Ni3Sn4(110) surface (C2/m, #12) (11.4 Å thick film) was studied in DFT-PBEsol, where its DOS near EF (about ±0.2 eV) equals 0.602 states/eV per atom.